First-principles data

ordered Sn0.5Ge0.5O2 [#65], +0.75% uniaxial strain along [010]
functional: GGA-PBE
remark: without LO-TO splitting
top zone-centre optical mode: 736 1/cm